Zn₂PtSr in R3m, No. 160 by vdW-DF (remark: doubtful: it includes the strain energy of another functional's geometry) → formation energy -0.67 eV/atom
NbPdAl in I4mm by r²SCAN → formation energy -0.61 eV/atom
LiAuCa in Imm2, No. 44 by LAK (remark: doubtful: it includes the strain energy of another functional's geometry) → formation energy -0.56 eV/atom
AuLi4 in I4/mmm by PET-MAD-S 1.6 (machine-learned potential) → formation energy -0.26 eV/atom
HfGe₃O₈ in Cmmm, No. 65 by vdW-DF (remark: doubtful: it includes the strain energy of another functional's geometry) → formation energy -1.95 eV/atom
Sn₈Rh₃Co in P422, No. 89 by BEEF-vdW → formation energy -0.27 eV/atom
ZnSrSi in P6₃/mmc, No. 194 by BEEF-vdW → formation energy -0.44 eV/atom
ZnHg₂Pb₂S₅ in I4̄m2, No. 119 by r²SCAN → formation energy -0.43 eV/atom